First-principles data

r2SCAN meta-GGA predicts that NiVO$_4$ (space group C2/c) has a total magnetic moment per atom of 0.00 Bohr magnetons per atom. r2SCAN meta-GGA predicts that ScZnIn (space group P6$_3$mc) has a total magnetic moment per atom of 0.00 Bohr magnetons per atom. HSE06+D3 predicts that magnesium chromate (MgCrO$_4$) (space group Cmcm) has a total magnetic moment per atom of 0.00 Bohr magnetons per atom. r2SCAN meta-GGA gives BaRh$_2$Zn$_3$ (space group Cmcm) a total magnetic moment per atom of 0.00 Bohr magnetons per atom. HSE06 hybrid DFT gives Rb2MnF6 (space group P63mc) (remark: the magnetic order is undecided) a total magnetic moment per atom of 0.33 Bohr magnetons per atom. r2SCAN meta-GGA gives Y2Se (space group R-3m) a total magnetic moment per atom of 0.00 Bohr magnetons per atom. r2SCAN meta-GGA gives BeB2C2 (space group Pmmn) a total magnetic moment per atom of 0.00 Bohr magnetons per atom. r2SCAN meta-GGA predicts that MgOsO$_4$ (space group Cmmm) has a total magnetic moment per atom of 0.00 Bohr magnetons per atom. r2SCAN+rVV10 predicts that Cu$_5$Si$_2$ (space group Cmcm) has a total magnetic moment per atom of 0.00 Bohr magnetons per atom. r2SCAN meta-GGA gives Sc$_3$InS$_6$ (space group C2) a total magnetic moment per atom of 0.00 Bohr magnetons per atom. r2SCAN meta-GGA predicts that EuY2O4 (space group Fd-3m) has a total magnetic moment per atom of 0.00 Bohr magnetons per atom. r2SCAN meta-GGA predicts that Ag$_5$Cr$_2$F$_{12}$ (space group C2/m) has a total magnetic moment per atom of 0.00 Bohr magnetons per atom. optB86b-vdW gives BiSb$_3$Te$_6$ (space group R3m) a total magnetic moment per atom of 0.00 Bohr magnetons per atom. r2SCAN+rVV10 gives SrIrAs (space group P213) a total magnetic moment per atom of 0.00 Bohr magnetons per atom. r2SCAN+rVV10 gives InGaSeS$_2$ (space group Cmc2$_1$) a total magnetic moment per atom of 0.00 Bohr magnetons per atom. r2SCAN meta-GGA predicts that monoclinic scandia has a total magnetic moment per atom of 0.00 Bohr magnetons per atom. r2SCANh gives La$_3$AlSe$_6$ (space group Cmc2$_1$) a total magnetic moment per atom of 0.00 Bohr magnetons per atom. r2SCAN+rVV10 gives CaLaGa$_3$S$_7$ (space group P2$_1$) a total magnetic moment per atom of 0.00 Bohr magnetons per atom. r2SCAN meta-GGA predicts that Pr$_3$Cu$_4$Sn$_4$ (space group Immm) (remark: 4f moments left out) has a total magnetic moment per atom of 0.00 Bohr magnetons per atom. r2SCAN meta-GGA gives Ca3Sn (space group Pm-3m) a total magnetic moment per atom of 0.00 Bohr magnetons per atom. r2SCAN meta-GGA predicts that TiPo (space group P6$_3$/mmc) has a total magnetic moment per atom of 0.00 Bohr magnetons per atom. r2SCAN+U predicts that MnTi$_2$S$_6$ (space group P$\bar{3}$m1) (remark: the magnetic order is undecided) has a total magnetic moment per atom of 0.33 Bohr magnetons per atom. HSE06+D3 gives Nd3AlTe6 (space group Cmc21) (remark: 4f moments left out) a total magnetic moment per atom of 0.00 Bohr magnetons per atom. r2SCAN meta-GGA predicts that orthorhombic antiperovskite Ba$_3$GeO has a total magnetic moment per atom of 0.00 Bohr magnetons per atom. r2SCAN+rVV10 predicts that AgInSiS$_4$ (space group I$\bar{4}$) has a total magnetic moment per atom of 0.00 Bohr magnetons per atom. HSE06 hybrid DFT predicts that HoBi(AsO$_4$)$_2$ (space group I$\bar{4}$m2) (remark: 4f moments left out) has a total magnetic moment per atom of 0.00 Bohr magnetons per atom. HSE06 hybrid DFT gives Ca$_4$SnS$_5$ (space group I4/mmm) a total magnetic moment per atom of 0.00 Bohr magnetons per atom. r2SCAN meta-GGA gives Pt$_2$Ge$_3$ (space group P$\bar{4}$c2) a total magnetic moment per atom of 0.00 Bohr magnetons per atom. DFT (PBEsol) predicts that W$_2$AlSi$_3$ (space group P4mm) has a total magnetic moment per atom of 0.00 Bohr magnetons per atom. r2SCAN+rVV10 predicts that silicon monotelluride (SiTe) (space group Pnma) has a total magnetic moment per atom of 0.00 Bohr magnetons per atom. r2SCAN+rVV10 gives indium(III) sulfide (In$_2$S$_3$) (space group R$\bar{3}$c) a total magnetic moment per atom of 0.00 Bohr magnetons per atom. r2SCAN+rVV10 predicts that RhGeTe (space group Pbca) has a total magnetic moment per atom of 0.00 Bohr magnetons per atom.